Computed values

## strontium palladium germanide (SrPdGe₃) in I4mm, copper-for-palladium substitution, 1 in 5
PBEsol results
electronic density of states near the Fermi level (within about 0.4 eV): 0.314 states/eV per atom

## Ru5CuAl6 in C2/m, Pb substituting for Al (next to 6 Al, 2 Cu and 6 Ru), 1 in 12
AM05 results
electronic density of states near the Fermi level (within about 0.4 eV): 0.519 states/eV per atom